DFT results

Calculations on a surface Ir atom (bonded to H and 9 Ir; 0.1 Å above the adsorbate-free surface's top heavy atom) beside intact adsorbed AlHMe2 on adsorbate-free Ir (111) facet (surface coverage 0.98 nm⁻²) with PBEsol ΔSCF on r2SCAN+rVV10 geometries (remark: its lab check passed, but had no case like this; at best metastable, as a reacted form is lower) yield a core-level Ir 4f7/2 binding energy (from the Fermi level, calibrated to one measured line) of 60.52 eV and a core-level Ir 4f7/2 binding-energy shift (relative to the substrate's own line) of -0.28 eV.